Computed values

trigonal Pt₂TaS₃Se₃ (P3m1, No. 156), [1-100] axis strained uniaxially by -1.6% | r2SCAN+D3(BJ) | near-Fermi-level density of states (DOS, window half-width ≈ 0.2 eV) 0.233 states/eV per atom | strain energy per atom 2.158 meV/atom | stress along the uniaxial loading direction (positive for tension) -2.104 GPa
tetragonal CuTiHf (P4/mmm, No. 123) | LDA (remark: doubtful: the average over energy may be far from the value at the Fermi level itself, and can even change the other way) | near-Fermi-level density of states (DOS, window half-width ≈ 0.2 eV) 0.571 states/eV per atom